Computed values

crystal, space group, method, calculated energy band gap [eV], expt.
tellurium disulfide (TeS2), "Fdd2, #43", HISS, 2.04, -
wurtzite-kesterite Ag2ZnSiS4, -, PBEsol+U, 1.74, optical gap = 3.28 eV